Computed values

MnFe2 (C2/m) / r²SCAN / formation enthalpy 0.10 eV/atom
stringhamite (CaCuSiO4·H2O) / r²SCAN / formation enthalpy -2.10 eV/atom
RuBr3Cl (Cmcm) / r²SCAN+rVV10 / formation enthalpy -0.47 eV/atom
C3H6N14O2 (P-1) / r²SCAN+rVV10 / formation enthalpy 0.12 eV/atom
Sr2MnReN4 (Pmmn) / r²SCAN / formation enthalpy -0.80 eV/atom
BaAu2In (R-3m) / r²SCAN / formation enthalpy -0.64 eV/atom
Nb6OsPt (Pm-3) / r²SCAN / formation enthalpy -0.40 eV/atom
MnRhPdZn (F-43m) / r²SCAN / formation enthalpy -0.52 eV/atom
Y2Ni3Zn (Fmmm) / r²SCAN / formation enthalpy -0.34 eV/atom
BaSrAuP (F-43m) / r²SCAN+rVV10 / formation enthalpy -1.03 eV/atom
Rb2NbCl6 (I4/mmm) / r²SCAN+rVV10 / formation enthalpy -2.01 eV/atom; vs observed: Rb2NbCl6 (Fm-3m): formation enthalpy = -1.864 eV/atom
TiAuB (Cmcm) / r²SCAN / formation enthalpy -0.72 eV/atom
C9H8N2O2S (P21) / r²SCAN+rVV10 / formation enthalpy -0.11 eV/atom
Ca3Hf3TaN8 (R-3m) / r²SCAN / formation enthalpy -1.57 eV/atom
Ba3Ni2Sn7 (Cmmm) / r²SCAN / formation enthalpy -0.46 eV/atom
C4H7ClN2Na2O4S (Imma) / r²SCAN+rVV10 / formation enthalpy -0.87 eV/atom
La2MgZn3Ga4 (P-4m2) / r²SCAN / formation enthalpy -0.55 eV/atom
Sc2Mg2Ag2AuTl (P-4m2) / r²SCAN / formation enthalpy -0.41 eV/atom
C7H9N3O (P21/c) / r²SCAN+rVV10 / formation enthalpy -0.17 eV/atom
Cs2Pb2USe6 (C2/m) / r²SCAN+rVV10 / formation enthalpy -1.11 eV/atom
Sr3Cu3(PO4)4 (P21/c) / r²SCAN / formation enthalpy -2.43 eV/atom
CaCoRhAs2 (I-4m2) / r²SCAN / formation enthalpy -0.71 eV/atom
Cs3W2Cl9 (P63/mmc) / r²SCAN+U+rVV10 / formation enthalpy -1.70 eV/atom; vs observed: Cs3W2Cl9 (phase not stated): formation enthalpy = -2507 kJ/mol (298 K, combustion and solution calorimetry)
Sc2Ti4Sn3N3 (C2/c) / r²SCAN / formation enthalpy -1.24 eV/atom
NbV6W2 (P-1) / r²SCAN / formation enthalpy -0.01 eV/atom
Mg4PtAg (C2/m) / r²SCAN / formation enthalpy -0.41 eV/atom
Y2TaIr4Ga3 (P-4m2) / r²SCAN / formation enthalpy -0.79 eV/atom
Ba3LuCrS6 (R-3c) / r²SCAN+rVV10 / formation enthalpy -2.19 eV/atom
YPu4O10 (I4/m) / r²SCAN / formation enthalpy -3.55 eV/atom
Mg6ZnCrO8 (P4/mmm) / r²SCAN+U / formation enthalpy -2.67 eV/atom
BaAu2Ga6 (P4/mmm) / r²SCAN / formation enthalpy -0.30 eV/atom
SrBiSe3 (C2/m) / r²SCAN+rVV10 / formation enthalpy -1.05 eV/atom